First-principles data

| Formula | Symmetry | System | Method | Near-Fermi-level density of states (DOS, window half-width ≈ 0.4 eV) [states/eV per atom] |
|---|---|---|---|---|
| AlZn4Au3Ca2 | C222, No. 21 | zinc-site silver (Ag(Zn)) (site 1 of 3), 1 in 12 | vdW-DF-cx | 0.406 |
| RuWNb2O8 | Cmmm, No. 65 | - | LDA | 0.323 |